Computed values

HSE06 predicts that substitutional Sn on the Cd site in CdTe has a distance between Sn and its nearest neighbor Te in the +2 charge state of 2.79 angstrom, an off-center distance of the Sn dopant, charge state +2 of 0.01 angstrom, a distance between Sn and its nearest neighbor Te in the +1 charge state of 2.89 angstrom and an off-center distance of the Sn dopant, charge state +1 of 0.03 angstrom.